r²SCAN gives a freestanding 0.96-nm-diameter nanowire oriented along the [0001] direction of Pd<sub>2</sub>Si (space group P-62m) (18 atoms/cell, cell formula Pd<sub>12</sub>Si<sub>6</sub>) a mean relative bond-length change Δd/d<sub>0</sub> on relaxing the ideal bulk-truncated structure of -1.7 % and a largest center-to-center distance between atoms across the nanowire of 8.3 Å. RPBE//rev-vdW-DF2 predicts that loss of one H atom from adsorbed CH<sub>3</sub>NH<sub>2</sub> to the surface, forming CH<sub>3</sub>NH* and H*, on Al-terminated Al<sub>3</sub>Ta(110) has a forward activation barrier from the adsorbed reactant of 1.29 eV and a transition-state energy relative to the gas-phase reactant of 0.68 eV. CCSD(T)//ωB97X-D3(BJ) predicts that Cl⁻ production by DEA to gas-phase NHCl with NH as the neutral fragment (remark: not checked against measurements) has a 0 K thermochemical threshold energy of -0.95 eV. r²SCAN gives interstitial H in amorphous In-Ga-Zn oxide (In:Ga:Zn = 2:1:2) (charge -1, with H bonded to In at 1.81 Å, In at 2.00 Å, and 2.43 Å from the nearest O) (remark: a learned potential made the glass; this method's wavenumbers just missed their lab check) a top harmonic frequency among the H vibrations of 1513 cm^-1 and a Bader charge of the hydrogen atom of -0.43 e. ωB97X-D3(BJ) gives gaseous CHFBr2⁺ (doublet, rearranged, cation of: dibromofluoromethane) a Hirshfeld spin population on the F atom of 0.00 and a Hirshfeld spin on each Br of 0.49. rev-vdW-DF2 predicts that the reaction Ir(CH2CHCH2)(CO)3(g) + 2 Al(CH3)2Cl(g) → IrAl(s) + Al(CH3)Cl2(g) + CH3CHCH2(g) + 3/2 C2H2(g) + 3 CO(g) + 5/2 H2(g) (remark: this method missed its lab check, putting depositions too far uphill) has an electronic energy change of the reaction, ΔE of 4.46 eV, a Gibbs reaction energy at 200 °C, all gases at 1 bar each of 0.25 eV, a Gibbs reaction energy at 300 °C, all gases at 1 bar each of -0.49 eV and a Gibbs reaction energy at 400 °C, all gases at 1 bar each of -1.23 eV. ωB97M-V/SMD//B3LYP-D4 predicts that the intermediate in the aqueous cleavage of the Si-F bond of SiH(SiH3)2-F (a cluster model of silicon after a halogen's etch) by acid hydrolysis with H3O⁺ (3 further explicit waters, etchant at 1 mol/L, associative path; at this point: adduct) has a Wiberg bond index of the Si–F bond to the leaving group of 0.47, an IAO charge on the central Si atom of 0.69 e, a partial charge on the leaving fluorine from intrinsic atomic orbital analysis of -0.59 e and a new-bond Si–O Wiberg index of 0.20. ωB97X-D3(BJ) predicts that the gas-phase reaction WF<sub>6</sub> + H<sub>2</sub>O<sub>2</sub> → W(OOH)F<sub>5</sub> + HF has a ΔS<sub>rxn</sub> at 298 K and 1 bar of -11.0 J/(mol K) and a zero-point energy correction to the reaction enthalpy of -2.4 kJ/mol. transition-state theory on HSE06-D3(BJ)//r2SCAN+rVV10 predicts that the etch step (*Ge)(*GeH)2GeH + MeOH(g) → (*Ge)(*GeH)2Ge(OCH3) + H2(g) (MeOH replacing H) on Ge(110), with one H on each top Ge atom (1.36 nm² cell) (remark: r2SCAN+rVV10 missed its lab check on barriers) has a log₁₀[r(1 Torr, 25 °C)/s⁻¹] for reaction from the gas phase (r per free site) of -23.3, a log₁₀[r(1 Torr, 250 °C)/s⁻¹] for reaction from the gas phase (r per free site) of -12.3, a log₁₀[r(1 Torr, 600 °C)/s⁻¹] for reaction from the gas phase (r per free site) of -6.3, a log₁₀[k(25 °C)/s⁻¹] for reaction from the adsorbed complex of -16.6 and a log₁₀[k(250 °C)/s⁻¹] for reaction from the adsorbed complex of -4.5. RPBE//rev-vdW-DF2 gives Mo((CH3)3CN)(N(CH3)2) adsorbed on Mo/N-terminated β-Mo2N(001) (remark: the same calculation in rev-vdW-DF2 missed its lab check; the program warned about an electronic state) an E<sub>form</sub> using solid Mo and CH<sub>4</sub>, NH<sub>3</sub> and H<sub>2</sub> gases as references of 5.88 eV. ωB97M-V//ωB97X-D3(BJ) gives gaseous SnH3(OMe) (name: trihydrido(methoxo)tin) (remark: not checked against measurements; the ion is at best metastable) an adiabatic EA of -0.01 eV and a vertical detachment energy of the anion of 1.58 eV. r2SCAN-D4/SMD//B3LYP-D4 predicts that the aqueous Si(OH)<sub>3</sub>-OGe(OH)<sub>3</sub> + H<sub>3</sub>PO<sub>4</sub> reaction (Si–O cleavage, SiGe oxide cluster model) (plus 3 explicit H2O, etchant conc. 1 M, proceeding associatively) (remark: this method missed its lab check) has a G<sub>rel</sub> of the reactant complex (RC) at 25 °C, with the infinitely separated reactants set to zero of -2.0 kJ/mol, a ΔG<sub>TS1</sub> relative to the sum of the isolated reactants (Si–O bond making, T = 25 °C) of 52.6 kJ/mol, a free energy of the adduct intermediate relative to the isolated reactants at 25 °C of 35.2 kJ/mol, a Gibbs free energy of TS2 (Si–O bond cleavage with H transfer) relative to the separated reactants at 25 °C of 46.0 kJ/mol and a G(product complex) − G(separated reactants) at 25 °C of 7.5 kJ/mol. RPBE//r2SCAN+rVV10 predicts that the etch step (*N)2(*NH)SiF + HF(g) + H2O(g) → (*N)2SiF2···*NH2 + H2O(g) (HF adding across the Si-N back bond (to *NH), with H2O as the proton's relay) on β-Si3N4(0001) with 6.0 OH and 6.0 NH per nm² (1.50 nm² cell) (remark: r2SCAN+rVV10 missed its lab check on barriers; a higher saddle may lie on the way; a lower path may exist; the surface is metastable, as it has a lower form) has a reaction barrier measured from the adsorbed initial state of 2.40 eV, a ΔE‡ measured from the separated reactants of 1.80 eV and a transition-state energy relative to the adsorbed products of 0.90 eV. HSE06 on r2SCAN geometries predicts that the F-43m InAs host with silicon incorporated at 3.7% of the indium lattice positions (6.6×10²⁰ cm⁻³) (non-SOC calculation, ordered array of charge-neutral dopants, undoped r2SCAN+rVV10 cell parameters) (remark: this method missed its lab check) has a computed change in the gap between the host-like VBM and CBM on doping of -0.159 eV. CCSD(T)//ωB97X-D3(BJ) gives the ionizing electron–Nb(NH<sub>2</sub>) collision yielding NH<sub>2</sub>⁺ + Nb + 2e in the gas phase (remark: not checked against measurements) a 0 K thermochemical threshold energy of 15.04 eV. ωB97M-V/SMD//B3LYP-D4 with no outer waters predicts that the S<sub>2</sub>O<sub>3</sub> dianion in water (singlet; ligand, in any protonation state: thiosulfate) has a HOMO eigenvalue of -7.742 eV, an E(LUMO) (may correspond to a diffuse state) of 0.965 eV, an implicit solvation energy of -891.0 kJ/mol and a dipole moment relative to the centre of mass of 1.03 D. B2GP-PLYP-D3(BJ)//ωB97X-D3(BJ) predicts that gaseous Ta(NH2)4 (name: tetraamidotantalum) (remark: not checked against measurements) has a vertical ionisation energy (VIE) of 5.55 eV and an IE_ad of 4.91 eV. r2SCAN+rVV10 predicts that the reaction OH* + triazole → C2H2N3* + H2O (triazole = 1,2,4-triazole) on amorphous HfO<sub>2</sub> with 6.7 OH/nm² (1.19 nm² surface unit cell) (remark: not checked against measurements; one patch of a glass that a learned potential made) has an energy of the adsorbed products relative to the separated reactants of -0.89 eV, a reaction energy from the separated reactants to the separated products of -0.10 eV and a by-product desorption energy of 0.79 eV. scalar-relativistic r2SCAN gives an isolated system of one neutral rubidium atom and one neutral silver atom (positive sign corresponds to δ+ on Ag, lowest electronic state obtained) a dipole moment with the atoms 2.2 Å apart of -6.71 D, a dipole moment with the atoms 2.4 Å apart of -7.08 D and a dipole moment with the atoms 2.6 Å apart of -7.50 D. PBEsol predicts that (Al, Cl) co-doped rutile TiO<sub>2</sub> with 1 Al replacing Ti and 1 Cl replacing O in 16 formula units (single-domain Cm phase, lowest-energy configuration sampled, clamped at its stress-free lattice, 0 K, parent rutile axes ordered a ≤ b) (remark: the same calculation in r2SCAN+rVV10 missed its lab check; the rutile cell can't hold a distortion that may lower it; a very soft mode makes the permittivity uncertain along one axis; the cell is polar, so this may be a frozen ferroelectric's response; undoped rutile TiO2 comes out much too soft) has an orientationally averaged static dielectric constant of 232, an ε<sub>a</sub>(0) of 121, a static relative permittivity along the b axis of 121 and a static dielectric constant along c of 455. transition-state theory on RPBE//r2SCAN+rVV10 predicts that the reaction O-ZrCl3* + NH3 → O-ZrCl2(NH2)* + HCl (co-reactant's ligand exchange; following O-H* + ZrCl4 → O-ZrCl3* + HCl; the grafted Zr is bonded to one O and one OH of the surface) on OH-terminated α-cristobalite SiO<sub>2</sub>(101), 4.9 single SiOH/nm² (surface cell area 1.63 nm²) (remark: r2SCAN+rVV10 missed its lab check on barriers; the products lie above the transition state) has a log10 of the gas-surface reaction rate in s⁻¹ per free site at a reactant gas pressure of 1 Torr and 200 °C of -7.1, a log10 of the gas-surface reaction rate in s⁻¹ per free site at a reactant gas pressure of 1 Torr and 300 °C of -5.4, a log10 of the gas-surface reaction rate in s⁻¹ per free site at a reactant gas pressure of 1 Torr and 400 °C of -4.1, a lg(k/s⁻¹), adsorbed state → TS, at 100 °C of -7.0, a lg(k/s⁻¹), adsorbed state → TS, at 200 °C of -2.7 and a lg(k/s⁻¹), adsorbed state → TS, at 300 °C of 0.2. transition-state theory on r2SCAN+rVV10 predicts that the reaction SiH2Cl* + H* → SiH2* + HCl(g) (elimination from an adsorbed fragment; the group's Cl leaves with the other site's H) at an atom of a step's edge and the lower terrace's nearest (C-SiH2Cl and Si-H) on otherwise H-covered 4H-SiC(0001) with bilayer steps (2.62 nm² cell) (remark: not checked against measurements; the reference surface relaxed to a lower form) has a log k (base 10, s⁻¹), 1100 °C of 5.0, a log k (base 10, s⁻¹), 1350 °C of 6.4 and a log k (base 10, s⁻¹), 1600 °C of 7.4. LC-ωPBE-D3(BJ)/SMD//B3LYP-D4 gives aqueous-phase Si–H hydrolysis of SiH<sub>2</sub>F-H by H2O (+3 explicit H2O, pure H2O, associative) (remark: this method missed its lab check) a G<sub>rel</sub> of the reactant complex (RC) at 25 °C, with the infinitely separated reactants set to zero of 22.5 kJ/mol, a G<sub>rel</sub> of the 1st intermediate (adduct, T = 25 °C, referenced to separated reactants) of 17.3 kJ/mol, a G(INT2, adduct) − G(separated reactants) at 25 °C of 60.2 kJ/mol, a Gibbs energy of the third transition state relative to the separated reactants (Si-H breaks and H transfer, 25 °C) of 70.9 kJ/mol and a G(product complex) − G(separated reactants) at 25 °C of -66.6 kJ/mol. r2SCAN with semicore states gives an O atom (bonded to 3 Ga at 1.84 to 1.94 Å) (the 2nd highest in coupling of 3 such) in gallium zinc oxide (amorphous, 5 Ga per 1 Zn) (non-defective cell, melt-quench realization 1) (remark: such values missed their lab check; a learned potential made the glass) a ¹⁷O QCC (C_Q) of 6.13 MHz.